Calculated properties

SevenNet-0 (machine-learned potential) gives rhombohedral HfMgO6ScY (space group R3) an elastic constant C44 of 66.78 GPa, a highest Gamma-point phonon wavenumber of the calculated cell of 633.2 cm^-1, a mixing enthalpy with respect to R3 MgY2HfO6 and R3 MgSc2HfO6 of 15.38 meV per atom, a Hill-averaged Poisson ratio of 0.302, a polycrystalline longitudinal sound velocity of 6.307 km s⁻¹ and a transverse elastic wave velocity in the polycrystal of 3.357 km s⁻¹.
DD-RSH-CAM predicts that Ca3Nb2O8 (space group R-3m) has a computed smallest direct gap of 7.421 eV.
PBEsol predicts that rhombohedral ordered Mg0.25Cd0.75S0.5Se0.5 (space group R3m) (+1% isotropic strain within the (0001) plane) (remark: without LO-TO splitting) has an ω_max(Γ) of 292 cm^-1.
HSE06 predicts that triclinic AgCuSSe3SnSr (space group P1) has a computed smallest direct gap of 1.423 eV.